monoclinic MgCdZn2P4 in P2_1, no. 4 by r2SCAN → bulk modulus B_0 71 GPa
Cs2BaW2O8 in R-3m by r2SCAN → bulk modulus B_0 35 GPa
rhombohedral CsPrS2 in R-3m, no. 166 by r2SCAN+rVV10 → bulk modulus B_0 43 GPa
Cd2Te3Br4 in P-3m1 by r2SCAN+D4 → bulk modulus B_0 19 GPa
orthorhombic neodymium(III) telluride in Pnma, no. 62 by r2SCAN+rVV10 → bulk modulus B_0 55 GPa
trigonal Ba3Sn2SbO9 in P-3m1, no. 164 by r2SCAN → bulk modulus B_0 151 GPa
chalcocyanite (copper sulfate) by r2SCAN+U → bulk modulus B_0 74 GPa
orthorhombic Sr2MoO4 in Immm, no. 71 by r2SCAN+U → bulk modulus B_0 142 GPa
V2Mo2O11 in P1 by r2SCAN+U → bulk modulus B_0 94 GPa
triclinic GaAl3Te6 in P1, no. 1 by r2SCAN+rVV10 → bulk modulus B_0 30 GPa
CdAl2SnN4 in Pmn21 by r2SCAN+rVV10 → bulk modulus B_0 173 GPa
BeCo2O4 in Imma by r2SCAN → bulk modulus B_0 237 GPa
Bi6PoO12 in R-3 by r2SCAN → bulk modulus B_0 68 GPa
orthorhombic Nb3V3O8 in Pmn2_1, no. 31 by r2SCAN+U → bulk modulus B_0 170 GPa
hexagonal Na2PtIn in P6_3/mmc, no. 194 by r2SCAN → bulk modulus B_0 45 GPa
Nb3Si2B2 in Immm by r2SCAN → bulk modulus B_0 227 GPa
orthorhombic GdYAl2O6 in Pmn2_1, no. 31 by r2SCAN → bulk modulus B_0 207 GPa
cubic LiAl7 in Fm-3m, no. 225 by r2SCAN → bulk modulus B_0 80 GPa
tetragonal K4Mg2ZrTiSi4 in P-42m, no. 111 by r2SCAN → bulk modulus B_0 29 GPa
monoclinic CoAl(BO3)2 in P2/c, no. 13 by r2SCAN+U → bulk modulus B_0 233 GPa
tetragonal Rb2Li2Mg3H3F7 in I4mm, no. 107 by r2SCAN+rVV10 → bulk modulus B_0 64 GPa
tetragonal Ti4ON4 in I4/mmm, no. 139 by r2SCAN → bulk modulus B_0 259 GPa
Ag3Pb2Sn3P6 in I-43m by r2SCAN → bulk modulus B_0 58 GPa
rhombohedral BiSn4PTe4 in R3m, no. 160 by r2SCAN → bulk modulus B_0 32 GPa
trigonal Na7YSeS in P3m1, no. 156 by r2SCAN → bulk modulus B_0 13 GPa
monoclinic Ca2Si5N8 in Cc, no. 9 by r2SCAN → bulk modulus B_0 175 GPa
orthorhombic ReAsS in Pmn2_1, no. 31 by r2SCAN+rVV10 → bulk modulus B_0 173 GPa
CoNi in R-3m by r2SCAN → bulk modulus B_0 224 GPa
rhombohedral Li2HfTiRhIrGeSi in R3m, no. 160 by r2SCAN → bulk modulus B_0 163 GPa
tetragonal CoGa3 in P4_2/mnm, no. 136 by r2SCAN → bulk modulus B_0 114 GPa
rhombohedral Zr3TiO4S4 in R3, no. 146 by r2SCAN → bulk modulus B_0 143 GPa
PbSn3As4 in Cmmm by r2SCAN → bulk modulus B_0 69 GPa